Calculations on alpha-K2Te2 with r2SCAN+rVV10 with independent particles and HSE06's gap yield a high-frequency dielectric constant ε_∞ in the independent-particle approximation of 4.65, a polarization anisotropy of the absorption onset of 0.85 eV, a maximum theoretical power conversion efficiency (PCE) of a solar absorber layer 30 nm thick of 1.0 % and a linear absorption coefficient at a wavelength of 589 nm of 0.19 per μm.

Calculations on MoBa2O5 (space group P4mm, no. 99) with optB86b-vdW yield a theoretical E_g of 2.58 eV.

With r2SCAN, we obtain for Mn2KSbSe (space group I4mm, no. 107) a cell volume per atom of 26.8 A^3/atom.

With PBEsol, we obtain for Ga4Au5Sb3 (space group R-3m, no. 166) a volumetric mass density of 10.68 g/cc and a DOS at E_F of 0.36 per eV per atom.

Calculations on K2SrAu3Sb3 (space group P63/mcm) with r2SCAN+rVV10 yield a formation energy of -0.60 eV/atom.

With PBEsol, we obtain for Zn2Pt2La (space group I4/mmm, no. 139) a formation energy of -0.77 eV/atom.

Calculations on Pb2HgO2F2 (space group C2/m) with r2SCAN yield a r2SCAN electronic dielectric constant of 4.20.

Calculations on Cs2Na3C2N7 (space group Fmmm, no. 69) with r2SCAN yield a formation energy of -0.41 eV/atom.

With r2SCAN+rVV10, we obtain for Au2Se (space group R-3m, no. 166) a volumetric mass density of 10.32 g/cc, a signed distance to the hull of all other phases (positive above) of 166 meV per atom and an E_coh per atom of 3.34 eV/atom.

With r2SCAN+rVV10, we obtain for Ni3KCsAs3 (space group Amm2, no. 38) a cell volume per atom of 22.6 A^3/atom.

With r2SCAN, we obtain for CeKIO6 (space group P312, no. 149) a volumetric mass density of 4.22 g/cc, a signed distance to the hull of all other phases (positive above) of 114 meV per atom and an E_coh per atom of 4.25 eV/atom.

With r2SCAN, we obtain for AgPd3Sr2 (space group P63/mmc, no. 194) a magnetic moment per atom of 0.00 μB per atom.

Calculations on Hg2Au2AcCs (space group P-3m1, no. 164) with r2SCAN yield a volumetric mass density of 9.81 g/cc, a signed distance to the hull of all other phases (positive above) of 52 meV per atom, an E_coh per atom of 2.55 eV/atom and a DOS at E_F of 0.59 per eV per atom.

Calculations on RhMgB4 (space group Cmmm, no. 65) with r2SCAN yield a volumetric mass density of 5.03 g/cc, a signed distance to the hull of all other phases (positive above) of 52 meV per atom, an E_coh per atom of 5.57 eV/atom and a DOS at E_F of 0.15 per eV per atom.

Calculations on Zn2Au2Th (space group I4/mmm, no. 139) (element: Au) with PBEsol, harmonic yield a lowest Γ-point optical phonon frequency (PBEsol, negative if imaginary) of 51 cm-1, a PBEsol wavenumber of the highest mode at q = 0 with no LO-TO correction of 172 cm-1, a PBEsol-calculated frequency of the lowest-lying cell-doubling phonon (negative for an unstable mode) of -11 cm-1, a largest imaginary phonon frequency from PBEsol (shown as negative, 0 if none) of -17 cm-1 and an upper edge of the PBEsol phonon spectrum of 190 cm-1.

With r2SCAN+rVV10, we obtain for RhV3H (space group Amm2, no. 38) a volumetric mass density of 7.58 g/cc, a signed distance to the hull of all other phases (positive above) of 102 meV per atom, an E_coh per atom of 4.82 eV/atom and a DOS at E_F of 0.58 per eV per atom.